DFT-LDA run on tantalum tungsten molybdenum carbide TaWMoC3 [R3, #146] finished: formation energy = -0.23 eV per atom
GGA-PBEsol run on lanthanum nickel silicide La2Ni3Si [P-6m2, #187] finished: formation energy = -0.49 eV per atom